Calculated properties

With r2SCAN on r2SCAN+rVV10 geometries, we obtain for a surface Co atom (bonded to 9 Co, and to Al of the adsorbate; level with the adsorbate-free surface's top heavy atom; one of 3 alike) beside reacted AlHMe2 (split into CH3Al (on Co), H (on Co) and CH3 (on Co)) on uncovered (0001) face of cobalt (surface coverage 1.19 nm⁻²) (remark: other products may be lower) a Bader atomic charge q(Co) in the electronic ground state of -0.41 e, a Bader charge on Co in the core-hole state, including the charge of the hole of -0.40 e, an on-site spin magnetic moment μs of Co (ground state, no core hole) of 1.69 μB and a local spin magnetic moment on Co in the core-hole state of 0.39 μB.